zinc-blende GaAs (F-43m), O on As's site next to Si on Ga's site, charge -1, spin 1/2, about Cs symmetry, nucleus: As with 4 Ga at 2.43 to 2.55 Å, 2.55 Å from the atom with the most spin, mean of 2 alike by DD-PBE0 on HSE06 geometries (remark: this charge is never the stable one) → CQ(⁷⁵As) -28.6 MHz, atomic spin population (Voronoi partitioning) 0.031 electrons
wurtzite GaN, substitutional Mn on the Ga site complexed with substitutional As on the N site, charge -1, spin 5/2, about C3v symmetry, nucleus: As with 3 Ga at 2.25 Å and 1 Mn at 2.35 Å, part of the defect, 2.35 Å from the atom with the most spin by DD-PBE0 on HSE06 geometries → CQ(⁷⁵As) -43.3 MHz, atomic spin population (Voronoi partitioning) 0.055 electrons
quartz (O₂Si) (#154), substitutional Ga on the Si site complexed with substitutional As on the Si site, charge -1, spin 1/2, about C1 symmetry, nucleus: As with 4 O at 1.69 to 1.88 Å, part of the defect and with the most spin by DD-PBE0 on HSE06 geometries (remark: this charge is never the stable one) → CQ(⁷⁵As) -142 MHz, atomic spin population (Voronoi partitioning) 0.390 electrons
zinc-blende InP (#216), substitutional As on the In site, charge +1, spin 1/2, about Td symmetry, nucleus: As with 4 P at 2.45 to 2.47 Å, part of the defect, 2.45 Å from the atom with the most spin by DD-PBE0 on HSE06 geometries → CQ(⁷⁵As) 0.00 MHz, atomic spin population (Voronoi partitioning) 0.064 electrons